Simulation summary

At the r²SCAN level, ZrCuGe (Pnma) shows a bulk modulus of 146 GPa. At the r²SCAN level, TlCa2Mo2ReO12 (C2/c) shows a theoretical minimum direct band gap of 2.85 eV.